Calculated properties

Compound  Space group  Case  Functional  Remark  Substitution energy E_sub [eV]
ZrS  I4_1md  Bi substitutional on Zr, 1 in 18  optB86b-vdW  doubtful: it includes the strain energy of another functional's geometry  4.48
VNi2Al  Fm-3m  Cu substitutional on Ni, 1 in 16  DFT-LDA  doubtful: it includes the strain energy of another functional's geometry  0.61
ordered In0.5Ga0.5Se  P3m1  Br substitutional on Se (site 4 of 4), 1 in 16  MACE-MPA-0+D3(BJ) (machine-learned potential)  -  -0.33
In2CuMnS4  I-42m  Zn substitutional on In, 1 in 8  MACE-MPA-0 (machine-learned potential)  -  -1.15
V4CrMn3  P4/mmm  Nb substitutional on Cr, 1 in 4  DFT (PBEsol)  -  1.01
ReO2F3  P21/c  N substituting for O (site 2 of 2), 1 in 16  DFT (r2SCAN)  doubtful: it includes the strain energy of another functional's geometry  4.53
La2BiO2  I4/mmm  C substituting for O, 1 in 10  r2SCAN+rVV10  -  8.89
V2Pt2SSe7  Pm  I substitutional on Se (site 2 of 7), 1 in 14  BEEF-vdW  doubtful: it includes the strain energy of another functional's geometry  0.02
Zr3SSe5  P3m1  Y substitutional on Zr (site 1 of 3), 1 in 12  SevenNet-0+D3(BJ) (machine-learned potential)  -  -0.32
alpha-GeSe  -  C substitutional on Se, 1 in 16  hybrid DFT (HSE06)  doubtful: it includes the strain energy of another functional's geometry  4.06
LiNbO3-type ZnTiO3  -  Be substitutional on Zn, 1 in 8  r2SCAN+D3(BJ)-ATM  -  -1.52
YZn6Ga2  P4/mmm  La substitutional on Y, 1 in 4  hybrid DFT (HSE06)  doubtful  -0.38
C11b Cr2Al  -  Zn substitutional on Cr, 1 in 18  SevenNet-0 (machine-learned potential)  -  0.63
Ca4Au3Sb  I4/mmm  Pt substitutional on Au (14-fold site), 1 in 12  DFT (r2SCAN)  -  0.12
InGaAlSb3  Amm2  Zn substitutional on Al, 1 in 4  DFT (PBEsol)  -  0.14
stannite Cu2CdSiTe4  I-42m  W substituting for Cd, 1 in 4  SevenNet-l3i5+D3(BJ) (machine-learned potential)  -  3.74
ZrAg2  I4/mmm  Ti substitutional on Zr, 1 in 9  BEEF-vdW  doubtful: it includes the strain energy of another functional's geometry  0.39
tetragonal Nb4N3  -  Al substitutional on Nb (5-fold site), 1 in 20  DFT (r2SCAN)  -  0.78
AuInSn  F-43m  Hg substitutional on In, 1 in 8  SG4  doubtful: it includes the strain energy of another functional's geometry  0.23
sulphotsumoite (Bi3Te2S)  -  Co substitutional on Bi (next to 6 Te), 1 in 18  DFT-LDA  doubtful: it includes the strain energy of another functional's geometry  1.37
GaAl6NP6  Cm  Hg substitutional on Al (site 2 of 6), 1 in 18  PBEsol+D3(BJ)  doubtful: it includes the strain energy of another functional's geometry  2.25
CsCl-type TiCo  -  Bi substitutional on Ti, 1 in 16  r2SCAN+rVV10  doubtful: it includes the strain energy of another functional's geometry  1.70
KTaO3  C2/m  Zr substitutional on Ta, 1 in 6  hybrid DFT (HSE06)  -  1.24
Ga2AlSb3  Pmm2  Cd substitutional on Ga (site 2 of 3), 1 in 8  PBEsol+D3(BJ)  doubtful: it includes the strain energy of another functional's geometry  0.75